Simulation summary

| Compound | Case | Functional | Remark | Unrelaxed binding energy of O (cost of removal as a neutral atom, all atoms fixed) [eV] |
|---|---|---|---|---|
| hydroxylated monoclinic-HfO2(001) slab with 7.6 nm⁻² bridging OH | recoil ejection of O from the surface, momentum imparted along the outward normal to O lying 2.22 Å below the uppermost atom and held to the surface by 3 O-Hf bonds, 1.06 nm² surface cell at 0 K | RPBE on r2SCAN geometries | not checked against measurements | 9.08 |